DFT results

Task: estimate the BEEF-vdW result for Se$_{\mathrm{O}}$ in rhombohedral HfOZr$_{3}$ in R-3m, No. 166 (1 out of 7) (remark: doubtful: it includes the strain energy of another functional's geometry).
Answer: substitutional energy 4.70 eV

Q: What does r²SCAN give for Nb$_{\mathrm{Al}}$ in AlN (1 out of 24)?
A: The net μ$_{spin}$ per cell is 2 μ_B.

Task: estimate the GGA-PBEsol result for an orthorhombic Ag$_{6}$Au$_{2}$Sb(010) slab in Immm, No. 71 (thickness t = 8.7 Å).
Answer: electronic density of states near the Fermi level (within about 0.2 eV) 0.299 states/eV per atom

Task: estimate the PET-MAD-S 1.6 (machine-learned potential) result for Pt$_{\mathrm{Ir}}$ in cubic Ca$_{6}$IrSr$_{2}$ in Fm-3m, No. 225 (1 out of 4).
Answer: substitutional energy -1.13 eV

Q: What does GGA-PBEsol give for TiFe2Ir in F-43m?
A: The electronic density of states near the Fermi level (within about 0.4 eV) is 0.561 states/eV per atom, the DOS spin polarization near E$_{F}$ is -22.25 % and the largest atomic spin magnetic moment is 2.879 μ_B.

Q: What does PBEsol+D3(BJ) give for a neutral Au vacancy (site 4 of 4) in Au4CuInSn6 in R3 (24-atom cell, from the pure elements) (remark: doubtful: it includes the strain energy of another functional's geometry)?
A: The E$_{form}$ is 1.12 eV.

Task: estimate the r²SCAN result for orthorhombic CoNiPt$_{2}$ in Pmm2, No. 25.
Answer: atomic volume 13.3 Å^3/atom

Q: What does GGA-PBEsol give for the (101) surface of Hf5MnSb2 in I4/mcm (9.8 Å film)?
A: The γ$_{surf}$ is 1.78 J/m^2.